Simulation summary

| crystal | system | functional | remark | result |
|---|---|---|---|---|
| amorphous Si3N4 surface with 4.3 F/nm² and 4.3 NH/nm² | etch step (*N)2(*NH)SiF + HF(g) + H2O(g) → (*N)(*NH)SiF2 + *NH + H2O(g) (HF breaking the Si-N back bond (to *N), with H2O as the proton's relay), at the Si that starts bonded to F at 1.59, N at 1.69, N at 1.80 and N at 1.84 Å, whose 1.80 Å bond breaks, 1.16 nm² cell | transition-state theory on r²SCAN+rVV10 | this method missed its lab check on barriers; a lower path may exist; its edge-sharing tetrahedra may be unusually reactive; one patch of a glass that a learned potential made; one site of one small amorphous model; the surface is metastable, as it has a lower form | log10 of the rate constant of crossing the barrier in s⁻¹ (from the adsorbed state, 25 °C) -7.0; log10 of the rate constant of crossing the barrier in s⁻¹ (from the adsorbed state, 250 °C) 0.9; log10 of the rate constant of crossing the barrier in s⁻¹ (from the adsorbed state, 600 °C) 5.0 |
| otherwise chlorine-terminated Si(001)-2×1 surface | reaction GeH3SiH3(g) → GeH3* + SiH3* (dissociative adsorption) at the two atoms of one dimer (bare Si and bare Si), 2.36 nm² cell | transition-state theory on HSE06-D3(BJ)//r²SCAN+rVV10 | r2SCAN+rVV10 missed its lab check on barriers; a lower path may exist | log10 of the rate constant of crossing the barrier in s⁻¹ (from the adsorbed state, 800 °C) 8.8; log10 of the rate constant of crossing the barrier in s⁻¹ (from the adsorbed state, 1000 °C) 9.4 |